* indium zinc oxide (amorphous, 1 In per 1 Zn), O atom (bonded to 2 In and 1 Zn; 2.53 Å from the defect) at an O vacancy holding two H (charge 0; as two H on metals; the missing O was bonded to 3 In and 1 Zn; nearest metals Zn at 1.9 Å, In at 2.1 Å, In at 2.2 Å, In at 2.7 Å and Zn at 3.2 Å): r2SCAN meta-GGA (remark: such values missed their lab check; a learned potential made the glass; the sign means little, as η is near 1) quadrupole coupling C_Q of ¹⁷O 3.28 MHz, field-gradient asymmetry η 0.91
* the gas-phase dissociative ionization e⁻ + TaH2Cl2 → TaHCl2 + H⁺ + 2 e⁻: r2SCAN-D4//ωB97X-D3(BJ) (remark: not checked against measurements) thermochemical threshold energy at 0 K 16.55 eV
* an interstitial N2 molecule in amorphous InGaZnO4 of low density (5.53 g/cm³), charge 0, as an N2 molecule, with N bonded to no metal, and N bonded to no metal: r2SCAN meta-GGA (remark: a learned potential made the glass) N-N bond length 1.096 Å, highest harmonic wavenumber of the defect's atoms, with the host held 2365 cm-1, mean Bader charge of that N -0.04 e
* α-quartz SiO<sub>2</sub> [P3<sub>2</sub>21], H<sub>O</sub>: r2SCAN meta-GGA distance from the H atom to its nearest neighbour, Si (charge 0) 1.52 Å, displacement of the H atom from the lattice site (charge 0) 0.24 Å, distance from the H atom to its nearest neighbour, Si (charge -1) 1.53 Å, displacement of the H atom from the lattice site (charge -1) 1.44 Å
* amorphous phase of In-Ga-Zn-O with 2:3:1 cation stoichiometry, O atom (bonded to 1 In and 2 Ga; 2.40 Å from the defect) at an O vacancy holding two H (charge 0; as two H on metals; the missing O was bonded to 2 In, 1 Ga and 1 Zn; nearest metals In at 1.8 Å, Ga at 2.1 Å, Zn at 2.4 Å, In at 2.4 Å and In at 3.4 Å): LAK on r2SCAN geometries (remark: such values missed their lab check; a learned potential made the glass) quadrupole coupling C_Q of ¹⁷O 4.54 MHz
* gas-phase reaction ZrCp(NMe2)3 + NH3 → ZrCp(NH2)(NMe2)2 + HNMe2: transition-state theory on ωB97M-V//PBE0-D3(BJ) (remark: not checked against measurements; the barrier from the reactants' complex may be much higher) log10 of the rate per molecule in s⁻¹ under 100 Pa of the co-reactant (200 °C) -1.6, log10 of the rate per molecule in s⁻¹ under 100 Pa of the co-reactant (300 °C) -1.0, log10 of the rate per molecule in s⁻¹ under 100 Pa of the co-reactant (400 °C) -0.5
* P21/c ZrO<sub>2</sub> co-doped with 6.25% Sc on the cation sublattice and 3.12% F on the anion sublattice, stress-free, one quasi-random Zr30Sc2O62F2 cell: r2SCAN+rVV10 effective coordination number of Sc 6.8, mean bond length of Sc 2.147 Å, effective coordination number of Zr 6.7, mean bond length of Zr 2.140 Å, effective coordination number of O 3.5, mean bond length of O 2.140 Å
* gaseous Fe(CO)3(N2), name: tricarbonyl(dinitrogen)iron: r2SCAN-D4//ωB97X-D3(BJ) (remark: not checked against measurements; a ground state's spin is unsure) adiabatic ionization energy 7.88 eV
* amorphous Ga<sub>2</sub>O<sub>3</sub>, Ga atom (bonded to 4 O; 3.90 Å from the defect) at an O vacancy holding one H (charge -1; as H on metal; the missing O was bonded to 3 Ga; nearest metals Ga at 1.6 Å, Ga at 1.6 Å, Ga at 2.1 Å, Ga at 3.3 Å and Ga at 3.4 Å): r2SCAN meta-GGA (remark: not checked against measurements; a learned potential made the glass; metals trap two of the electrons, and in HSE06 such forms are almost never as stable as charge +1; without the cell's charged background, about 0.2 eV higher per unit of positive charge; with the core hole its sign may differ) initial-state Ga 1s binding-energy shift (relative to its element's mean in the defect-free film) 0.30 eV, initial-state Ga 1s binding-energy shift (relative to the same atom without the defect) -0.16 eV
* zinc blende AlN with Mg on 8.33% of the cation sites and Ta on 4.17% of the cation sites, stress-free, one quasi-random Al42Mg4Ta2N48 cell: r2SCAN meta-GGA (remark: not checked against measurements) energy relative to the wurtzite phase 94.3 meV per formula unit
* aqueous [MoO(NH3)(OH)3(H2O)], distorted octahedral, doublet: B3LYP-D4/C-PCM with no outer waters highest harmonic wavenumber 3840 cm-1
* tetragonal (P42/nmc) HfO2 with Sm on 18.8% of the cation sites and compensating vacancies on 4.69% of the O sites, stress-free, one quasi-random Hf26Sm6O61 cell: r2SCAN meta-GGA (remark: not checked against measurements; the tetragonal cell is distorted, and is tetragonal only on average; the cell is held, and may deform if free; nearer to cubic than to tetragonal) mean optical permittivity 4.61
* the gas-phase dissociative ionization e⁻ + RhMeF2 → RhF2 + CH3⁺ + 2 e⁻: r2SCAN-D4//ωB97X-D3(BJ) (remark: not checked against measurements) thermochemical threshold energy at 0 K 12.24 eV
* aqueous cleavage of the Ga-N bond of [Ga(OH)3-NH2]⁻ (a cluster model of GaN in an alkali) by HF with H3O⁺, 3 further explicit waters, etchant at 1 mol/L, its parts already together, a path on which the metal first binds the new group: LC-ωPBE-D3(BJ)/SMD//B3LYP-D4 (remark: this method missed its lab check; includes the metal's uptake of water; the metal may hold too few waters) Gibbs energy of the reactant complex relative to the separated reactants (25 °C) -119.7 kJ/mol, Gibbs energy of the first transition state relative to the separated reactants (Ga-F forms, 25 °C) -105.5 kJ/mol, Gibbs energy of the intermediate relative to the separated reactants (with the bond whole and a new group other than water on the metal, 25 °C) -137.3 kJ/mol, Gibbs energy of the second transition state relative to the separated reactants (Ga-N breaks, 25 °C) -99.1 kJ/mol, Gibbs energy of the product complex relative to the separated reactants (25 °C) -140.2 kJ/mol
* hafnium oxide HfO<sub>2</sub> [Pca2<sub>1</sub>], (Vac<sub>O</sub> + Vac<sub>Hf</sub>) complex, charge -1, spin 1/2, on the O site with 3 Hf at a mean 2.10 Å, about C1 symmetry, nucleus: Hf with 7 O at 2.03 to 2.25 Å, 2.08 Å from the atom with the most spin: HSE06 hybrid DFT (remark: this charge is never the stable one; the electron may be partly the host's own) net spin on the atom (in its Voronoi cell) -0.014 electrons, net s spin on the atom (in its PAW sphere) -0.001 electrons, net p spin on the atom (in its PAW sphere) -0.001 electrons, net d spin on the atom (in its PAW sphere) -0.014 electrons
* gaseous BF3(NCMe), name: (acetonitrile)trifluoroboron: ωB97M-V//ωB97X-D3(BJ) change in the cation's energy on relaxing from the neutral's geometry (the cation is in loosely held pieces) -1.20 eV
* gas-phase ion-pair formation e⁻ + MoO(OMe) → Mo(OMe)⁺ + O⁻ + e⁻: PBE0-D3(BJ)//ωB97X-D3(BJ) (remark: not checked against measurements) thermochemical threshold energy at 0 K 12.30 eV
* low-k organosilicate glass (SiCOH) with a 1:3 CH3:Si ratio (Si<sub>30</sub>C<sub>10</sub>O<sub>55</sub>H<sub>30</sub> supercell), reaction Si-CH3 + HF → Si-F + CH4 of one molecule with one Si-CH3 bond, at one 1.83 Å bond picked for a low product, with the attacked Si bonded to 3 O and 1 C, and the leaving C to 3 H and 1 Si at angles of 110°, 111° and 112° to the bond: r2SCAN+rVV10 (remark: this method missed its lab check on reaction energies; the glass is a bond-switching model) reaction energy (from the free gas and the empty glass, with the by-product removed to the gas, negative if favourable) -1.64 eV
* gas-phase reaction CoCl2(tmeda) → CoCl(tmeda) + Cl, tmeda: tetramethylethylenediamine: a collision-limit estimate on ωB97M(2)//PBE0-D3(BJ) (remark: not checked against measurements) log10 of an upper bound on the high-pressure rate constant in s⁻¹ (200 °C) -26.0, log10 of an upper bound on the high-pressure rate constant in s⁻¹ (300 °C) -18.5, log10 of an upper bound on the high-pressure rate constant in s⁻¹ (400 °C) -13.3
* Ge-H oxidation of Ge(GeH<sub>3</sub>)F<sub>2</sub>-H (Ge cluster model) by H<sub>2</sub>O<sub>2</sub>(aq), 3 further explicit waters, etchant at 1 mol/L, multistep oxidation: ωB97M-V/SMD//B3LYP-D4 (remark: this method missed its lab check; probably too high, as this functional overestimates saddles with a long O-O bond) Gibbs energy of the second transition state relative to the separated reactants (H-O forms, Ge-H breaks and O-O breaks, 25 °C) 134.0 kJ/mol
* isolated slab with 8 metal-atom layers built from bulk non-polar Pbcn Hf<sub>0.5</sub>Zr<sub>0.5</sub>O<sub>2</sub> in the (100) orientation, indexed on a 4.9 × 5.7 × 5.2 Å cell, Hf and Zr in alternate planes, bare: r2SCAN+rVV10 (remark: not checked against measurements) spacing between cation layers 1 and 2 (counted from the surface, mean of both faces) 2.452 Å, spacing between cation layers 2 and 3 (counted from the surface, mean of both faces) 2.484 Å, spacing between cation layers 3 and 4 (counted from the surface, mean of both faces) 2.473 Å, spacing between cation layers 4 and 5 (counted from the surface, mean of both faces) 2.477 Å
* wurtzite AlN with Yb on 33.3% of the cation sites, stress-free, one quasi-random Al32Yb16N48 cell, lowest unconstrained path found for polarization reversal in 48 formula units: DFT-LDA (remark: not checked against measurements) switching barrier 48.6 meV per formula unit
* reaction MoCp(CO)2(NO)(g) + 2 O2(g) → Mo(s) + 7 CO(g) + 5/2 H2(g) + 1/2 N2(g): RPBE//rev-vdW-DF2 (remark: this method missed its lab check, putting depositions too far uphill) electronic reaction energy -2.10 eV, reaction free energy with each gas at 1 bar (200 °C) -7.79 eV, reaction free energy with each gas at 1 bar (300 °C) -8.80 eV, reaction free energy with each gas at 1 bar (400 °C) -9.81 eV
* one Zn atom on suspended single-layer 1H-WSe<sub>2</sub> with a pair of neighbouring V_Se in the upper face: rev-vdW-DF2 on r2SCAN+rVV10 geometries (remark: not checked against measurements) barrier to pass through the sheet from where it lands (from above) 2.96 eV, barrier to pass through the sheet from where it lands (from below) 2.62 eV, barrier to pass through the sheet from its deepest site 2.89 eV
* single Mo adatom on one layer of pseudomorphic Co on Ru(0001): DFT (PBEsol) (remark: the added element's arrangement is assumed) distance to the nearest Co atom (at the easiest hop's saddle) 2.11 Å, height above the clean surface's outermost atom (at the easiest hop's saddle) 1.21 Å, Bader charge (at the easiest hop's saddle) 0.39 e, magnitude of its Hirshfeld spin moment (at the easiest hop's saddle) 0.52 μB
* ZrO<sub>2</sub>:(Gd,F) in the polar Pca2₁ phase, 6.25% cation-site Gd and 3.12% anion-site F, stress-free, one quasi-random Zr30Gd2O62F2 cell, single domain, axis 1 the long one and 3 along the polarization as counted from fluorite: HSE06 hybrid DFT (remark: not checked against measurements) piezoelectric constant d33 -1.6 pm/V, piezoelectric constant d31 -4.5 pm/V, piezoelectric constant d32 -2.2 pm/V, piezoelectric constant d15 -4.2 pm/V, piezoelectric constant d24 8.0 pm/V, piezoelectric constant d33,f of a clamped film (along c) -3.45 pm/V
* isolated Sc⁰–Sr⁰ atom pair, lowest electronic state found, the interaction energy over the bare nuclei's repulsion: scalar-relativistic r2SCAN (remark: not checked against measurements) screening function (0.25 Å apart) 0.186, screening function (0.3 Å apart) 0.147, screening function (0.35 Å apart) 0.119, screening function (0.4 Å apart) 0.0941, screening function (0.45 Å apart) 0.0749, screening function (0.5 Å apart) 0.0609
* indium gallium oxide (amorphous, 1 In per 5 Ga), H atom (no metal; nearest O at 2.12 and 2.59 Å) with the most spin in its sphere at interstitial H (charge 0; as unbonded H; nearest metals Ga at 2.2 Å, Ga at 2.9 Å, Ga at 3.0 Å, Ga at 3.1 Å and Ga at 3.1 Å): r2SCAN meta-GGA (remark: a learned potential made the glass; this form is never the stable one in HSE06) net s spin on the atom (in its PAW sphere) 0.325 electrons
* lithium cadmium germanide Li<sub>2</sub>CdGe [Fm-3m], r2SCAN structure: PBEsol + Boltzmann transport with a constant mean free path (remark: not checked against measurements; the lattice has imaginary phonons at 295 K in one or more functionals) transverse orbital magnetoresistance Δρ/ρ (averaged over three axes, with field times mean free path at 100 T nm) 1.3 %, transverse orbital magnetoresistance Δρ/ρ (averaged over three axes, with field times mean free path at 1000 T nm) 37 %, longitudinal orbital magnetoresistance Δρ/ρ (averaged over three axes, with field times mean free path at 100 T nm) 0.98 %, longitudinal orbital magnetoresistance Δρ/ρ (averaged over three axes, with field times mean free path at 1000 T nm) 17 %
* Al(CH<sub>3</sub>CH(CH<sub>2</sub>)CH<sub>3</sub>)F<sub>2</sub>* → Al(CH<sub>3</sub>CH(CH<sub>2</sub>)CH<sub>3</sub>)F* + F* on the Al/Ir-terminated IrAl(110) surface: RPBE//rev-vdW-DF2 activation barrier from the adsorbed reactant 0.63 eV, energy of the transition state relative to the gas-phase reactant -0.55 eV
* SiBr<sub>2</sub>N(CH<sub>3</sub>)<sub>2</sub>* → SiBrN(CH<sub>3</sub>)<sub>2</sub>* + Br* on Si-terminated TiSi(210) (b < c < a): r2SCAN+rVV10//rev-vdW-DF2 (remark: not checked against measurements) reaction energy (each species adsorbed separately) -0.24 eV
* clean Rh(111) surface, C atom (in CO; bonded to O, and to 3 Rh of the surface) of the adsorbed product of the step W(CO)5* → W(CO)4* + CO* (earlier: W(CO)6 dissociates at its bond to CO), coverage 1.01 per nm²: r2SCAN+rVV10 (remark: the product may have lower forms) bond length C-O 1.18 Å, shortest bond length C-Rh (to the surface) 2.06 Å, longest bond length C-Rh (to the surface) 2.08 Å, height above the adsorbate-free surface's top heavy atom 1.4 Å